Calculated properties

When AgF$_{6}$GdRb$_{2}$ [Fm$\bar{3}$m] is calculated with r2SCAN, the site moments (Gd) is 6.82 μB. We ran r2SCAN on Cu$_{2}$Hf$_{2}$TiZn$_{5}$ [P4/mbm] and found that its site moments (Hf) is 0.04 μB and its site moments (Ti) is 0.78 μB. When BaMoF7 [P21/m] is calculated with r2SCAN+U, the site moments (Mo) is 0.55 μB. When AgCu2Cl6 [P-1] is calculated with r2SCAN+rVV10, the site moments (Ag) is 0.35 μB and the site moments (Cu) is 0.60 μB. When AcMgO$_{6}$Pu [P312] is calculated with r2SCAN+U, the site moments (Pu) is 1.25 μB and the site moments (O) is -0.08 μB. When Cs$_{2}$H$_{6}$MnRh [P$\bar{3}$m1] is calculated with r2SCAN, the site moments (Rh) is 0.28 μB. We ran r2SCAN+rVV10 on C$_{14}$H$_{38}$N$_{8}$NiO$_{12}$ [P$\bar{1}$] and found that its site moments (Ni) is 1.61 μB. We ran r2SCAN on FeGaPt$_{2}$ [I4/mmm] and found that its site moments (Pt) is 0.19 μB, its site moments (Fe) is 3.23 μB and its site moments (Ga) is -0.04 μB. We ran r2SCAN on Ni$_{8}$PdSc$_{3}$ [R3m] and found that its site moments (Pd) is 0.04 μB. We ran r2SCAN on Cu$_{2}$Sc$_{3}$Zr [P4mm] and found that its site moments (Zr) is 0.07 μB. When ZnIn2CrF6 [I4/mmm] is calculated with r2SCAN+U, the site moments (Cr) is 3.10 μB. We ran r2SCAN on TiNiRuGa [F-43m] and found that its site moments (Ti) is 0.10 μB, its site moments (Ni) is 0.49 μB and its site moments (Ru) is 0.22 μB.